First-principles data

crystal, symmetry, case, functional, remark, average DOS within approximately ±0.4 eV of the Fermi level [states/eV per atom]
ordered Cs2.5K0.5Bi, P-6m2, "Rb on the K site, 1 out of 4", GGA-PBEsol, -, 0.539
TaVMn, Imma, "neutral Mn monovacancy (v(Mn)), simulation box of 36 atoms", r2SCAN+rVV10, "doubtful: the cells may be in different spin or electronic states, so their differences needn't come from the stated change", 0.878
Ti5In2Sn, I4/mmm, -, r2SCAN+rVV10, -, 0.950
CaPd2Sb, Pnma, -, HSE, -, 0.240
Hf2ZrNbS8, P-3m1, "Sb replacing S (Sb(S)) (site 1 of 4), 1-in-24 replacement", HSE06+D3(BJ), -, 0.212
NbTi2Si3C6, P3m1, "neutral Nb-on-Si antisite (site 1 of 3), 48-atom cell", r2SCAN+SOC, -, 0.282
Ti2InN MAX phase, -, -, SOGGA11, -, 0.599
Y2Cu3Ga2, C2/m, -, GAM, -, 0.569
molybdenum mononitride, P63/mmc, "Ce replacing Mo (Ce(Mo)) (site 1 of 2), 1-in-16 replacement", HSE, -, 0.292
Ag5ZnSb, P4/mmm, -, HSE, -, 0.305
Ir2PtNiAl4, P4mm, "Ru replacing Ir (Ru(Ir)) (8-fold site), 1-in-8 replacement", r²SCAN, -, 0.290
Sc8C3N, R-3m, "neutral N monovacancy (V(N)), simulation box of 48 atoms", HSE12s, -, 0.404